Calculated properties

## Sc3Ru2Ga intermetallic (space group P4/mmm, No. 123)
r2SCAN+D3(BJ) results
density of states within about 0.4 eV of the Fermi level: 0.442 states/eV per atom

## Ca4Zn2Ni3Ru intermetallic (space group Cm, No. 8)
DFT-PBEsol results
density of states within about 0.4 eV of the Fermi level: 0.616 states/eV per atom
shear modulus (Hill average): 31.34 GPa
Young's modulus (Hill average): 81.97 GPa
highest zone-centre vibration of the computed cell: 230.8 cm⁻¹
energy of mixing from Ca2ZnNi2 and Ca2ZnRu2 in the Immm structure: 15.84 meV/atom
Poisson's ratio (Hill average): 0.308

## MnSi4 (space group I4/mmm)
v2-sregTM results
density of states within about 0.4 eV of the Fermi level: 0.443 states/eV per atom
spin polarisation near the Fermi level: -27.34 %
largest spin moment on one atom: 1.012 μB

## titanium zirconium vanadium carbide Ti4ZrV3C4 (space group R3m, No. 160)
SG4 results
density of states within about 0.4 eV of the Fermi level: 0.785 states/eV per atom

## Sr8IrRu3 intermetallic (space group Pm-3m, No. 221)
DFT-r2SCAN results
density of states within about 0.4 eV of the Fermi level: 0.857 states/eV per atom
highest zone-centre vibration of the computed cell: 154.5 cm⁻¹

## YMnFeGe2 (space group I-4m2)
TM results
density of states within about 0.4 eV of the Fermi level: 0.609 states/eV per atom
spin polarisation near the Fermi level: 10.71 %
largest spin moment on one atom: 2.730 μB

## AsTe2 (space group P21)
rev-vdW-DF2 results
density of states within about 0.4 eV of the Fermi level: 0.264 states/eV per atom

## Y3AuZn2 (space group P-3m1)
rev-vdW-DF2+U+SOC results
density of states within about 0.4 eV of the Fermi level: 0.809 states/eV per atom

## LaRhGa3 intermetallic (space group Fmm2, No. 42)
DFT-PBEsol results
density of states within about 0.4 eV of the Fermi level: 0.581 states/eV per atom
highest zone-centre vibration of the computed cell: 253.1 cm⁻¹

## SiSe2 (space group Pa-3)
TASK results
density of states within about 0.4 eV of the Fermi level: 0.261 states/eV per atom

## Cd4Cu4As3P (space group I4mm, No. 107)
vdW-DF3-opt2 results
density of states within about 0.4 eV of the Fermi level: 0.282 states/eV per atom

## Y4Hf3ZrP4 (space group C2/m)
MS-PBEl results
density of states within about 0.4 eV of the Fermi level: 0.805 states/eV per atom

## Pd3CuNi2In6 intermetallic (space group R-3, No. 148)
DFT-PBEsol results
density of states within about 0.4 eV of the Fermi level: 0.426 states/eV per atom

## V3MoS5Se3 (space group P3m1, No. 156), at the lattice parameters of W3MoS5Se3
MS-PBEl results
density of states within about 0.4 eV of the Fermi level: 0.179 states/eV per atom
spin polarisation near the Fermi level: -48.59 %
largest spin moment on one atom: 1.016 μB

## francium palladium hydride FrPdH2 (space group Cmcm, No. 63)
PBEsol+SOC results
density of states within about 0.4 eV of the Fermi level: 0.140 states/eV per atom

## yttrium zirconium nitride Y2ZrN3 (space group C2/m, No. 12)
r2SCAN+SOC results
density of states within about 0.4 eV of the Fermi level: 0.191 states/eV per atom

## Cu3PtCd8 intermetallic (space group Pm-3m, No. 221)
DFT-r2SCAN results
density of states within about 0.4 eV of the Fermi level: 0.387 states/eV per atom
highest zone-centre vibration of the computed cell: 168.8 cm⁻¹
energy of mixing from PtCd2 and CuCd2 in the Fm-3m structure: 9.366 meV/atom

## HfTaPt10 intermetallic (space group C2/m, No. 12), -2% equibiaxial strain in (001)
DFT-HSE06 results
density of states within about 0.4 eV of the Fermi level: 0.542 states/eV per atom
mean in-plane stress, positive in tension: -5.801 GPa

## TiV2C2N (space group C2)
vdW-DF-cx results
density of states within about 0.4 eV of the Fermi level: 0.567 states/eV per atom

## tin silicide SnSi11 (space group P3m1, No. 156)
DFT-r2SCAN results
density of states within about 0.4 eV of the Fermi level: 0.079 states/eV per atom

## Ta5Pt (space group P2/m)
DFT-PBEsol results
density of states within about 0.4 eV of the Fermi level: 0.824 states/eV per atom

## molybdenum trisulfide (space group Imma, No. 74)
HISS results
density of states within about 0.4 eV of the Fermi level: 0.452 states/eV per atom

## Ta2W2Ru (space group P-1)
DFT-PBEsol results
density of states within about 0.4 eV of the Fermi level: 0.727 states/eV per atom

## Cr4Ir3Rh intermetallic (space group I4/mmm, No. 139)
DFT-HSE06 results
density of states within about 0.4 eV of the Fermi level: 0.544 states/eV per atom
shear modulus (Hill average): 204.8 GPa
Young's modulus (Hill average): 510.6 GPa
highest zone-centre vibration of the computed cell: 242.0 cm⁻¹
Poisson's ratio (Hill average): 0.246
longitudinal speed of sound in a polycrystal: 6.454 km/s